Q: What does GGA-PBEsol give for a 2D sheet of TiGeS2Se2 (remark: doubtful: the cell and its end members may not have kept one structure)?
A: The energy of mixing from TiSSe and GeSSe as such sheets is 26.53 meV/atom.